Simulation summary

- HfO2/Si(001), O atom (bonded to 3 Hf at 2.01 to 2.25 Å; 0.4 Å from the defect's centre; 5.1 Å into the amorphous HfO2 from the interface) at an O vacancy (charge +2; 5.3 Å into the amorphous HfO2 from the interface) in a stack: HSE06 ΔSCF (remark: atoms' shifts narrowly missed their lab check; one small model of the interface; includes a wider rearrangement of the stack; atoms move off their sites; the defect has rebonded away from its first site; not converged with the cell's size) O 1s CLS vs. mean BE inside defect-free a-HfO2 0.48 eV
- InAs(110) (bare), band of the antisymmetric N-C stretch of CH3 bonded to N (one mode per cell) at the reacting site after the step SiMe3(NMe2) → SiMe3* + NMe2*, slab model with a cell area of 1.6 nm²: r2SCAN+rVV10 (remark: the product may have lower forms) average length of the bonds undergoing the stretching vibration 1.445 Å, Cartesian force constant of the bonded pair projected onto the bond axis 20.9 eV/Å²
- oxygen-vacancy–fluorine complex near the interface of an amorphous HfO2 film on amorphous Al2O3, 0.9 Å from interface 1 on the amorphous HfO2 side: HSE (remark: one site in one model; not checked against measurements) binding energy with respect to atomic F (positive = exothermic binding) at EF = EC of amorphous HfO2 4.71 eV
- amorphous Ga-Zn oxide (Ga:Zn = 2:1), Ga atom (neighbours O at 1.84, 1.86 and 1.87 Å; H at 1.60 Å; nearest metal Zn at 3.06 Å; 1.6 Å from the defect) at an O vacancy holding one H (charge 0; as H on metal; the missing O was bonded to 2 Ga and 1 Zn; nearest metals Ga at 1.8 Å, Ga at 2.0 Å, Zn at 2.4 Å, Ga at 3.6 Å and Ga at 3.6 Å): r²SCAN (remark: a learned potential made the glass; it may ionize in a larger cell; this form is never the stable one in HSE06) atomic s spin population ρs in the PAW sphere 0.035 electrons, p spin population ρp inside the atom's PAW sphere 0.032 electrons, net spin of d character in the atom's projector augmented-wave sphere 0.002 electrons
- the gas-phase reaction IrCl3 → IrCl2 + Cl: a collision-limit estimate on ωB97M(2)//PBE0-D3(BJ) with Lindemann falloff (remark: not checked against measurements; spin-orbit coupling is treated only roughly) log10(k_max / s⁻¹) at 300 °C in 100 Pa N2, with k_max an upper bound on the rate constant -9.6
- gaseous AsH(NEtMe)2, name: bis(ethylmethylamino)arsine: binary-encounter-Bethe (BEB) theory on Hartree-Fock orbitals with an ωB97M-V threshold (remark: not checked against measurements) electron-impact ionisation rate coefficient for Maxwellian electrons at kT = 2 eV 7.9e-16 m³/s, electron-impact ionisation rate coefficient for Maxwellian electrons at kT = 3 eV 5.4e-15 m³/s, electron-impact ionisation rate coefficient for Maxwellian electrons at kT = 5 eV 3.2e-14 m³/s, electron-impact ionisation rate coefficient for Maxwellian electrons at kT = 10 eV 1.7e-13 m³/s
- gaseous Se(NH2)(OiPr), name: amido(isopropoxo)selenium: binary-encounter-Bethe (BEB) theory on G0W0 levels//ωB97X-D3(BJ) (remark: not checked against measurements) electron impact energy at maximum σ_ion 73 eV
- orthorhombic Hf0.5Zr0.5O2 between W(001) electrodes with 6.0 more O per nm², Hf atom (bonded to 6 O at 2.01 to 2.20 Å and 1 H at 2.30 Å; bonded to the added H; 3.0 Å into the orthorhombic Hf0.5Zr0.5O2 from the electrode's outer plane that the polarization points away from) at interstitial H (0.9 Å outside the electrode's outer plane that the polarization points away from) in a stack: r2SCAN ΔSCF (remark: atoms' shifts narrowly missed their lab check; one small model of the interface; the stack has a lower, rebuilt form; the shift's zero is unsure by a few tenths of an eV; the frozen core made Hf's shifts 21% too large in test molecules) Hf 4f CLS referenced to the mean line 3 to 5.5 Å from the electrode in the orthorhombic Hf0.5Zr0.5O2 without the defect -0.11 eV
- AlMe2(OiPr) adsorbed on bare wurtzite ZnO(10-10), molecularly adsorbed at 0.75 per nm²: r2SCAN+rVV10 (remark: not checked against measurements; counts from the monomer, though the vapour can be largely dimers) electronic adsorption energy ΔE_ads, exothermic negative -3.25 eV
- amorphous InGaZnO4 of low density (5.53 g/cm³), O atom (of a hydroxyl; neighbours In at 2.15 Å (which has 6 O), In at 2.19 Å (6 O), In at 2.48 Å (6 O); H at 0.964 Å; 0.96 Å from the defect) at interstitial H (charge +1; as a hydroxyl; nearest metals In at 2.6 Å, Zn at 2.7 Å, In at 2.8 Å, Ga at 3.0 Å and In at 3.1 Å), 1 eV broadening, energy scale calibrated to ZnO's measured peak: r2SCAN with half a core hole (remark: not checked against measurements; a learned potential made the glass) O K-edge XAS peak cross-section (1st of 3 peaks) 1.33 Mb, O K-edge XAS intensity at the top of peak 2 of 3 (as a cross section) 1.08 Mb, σ_peak (O K-edge XAS, peak 3 of 3) 0.56 Mb
- Ga3AlP4 (P-43m), W on Ga's site, an ordered alloy: r2SCAN with HSE06 band edges (remark: such peaks were too low in GaN) luminescence band maximum for radiative capture of a hole by the defect with charge 0 1.09 eV
- Mg1 O1, complex formed by nitrogen incorporated on the oxygen sublattice and a magnesium monovacancy, charge -1, spin 1, about C2v symmetry, nucleus: Mg with 5 O at 2.01 to 2.09 Å and 1 N at 2.24 Å, 2.24 Å from the atom with the most spin: DD-PBE0 on HSE06 geometries ²⁵Mg NQCC 4.98 MHz, net unpaired spin inside the atomic Voronoi polyhedron 0.031 electrons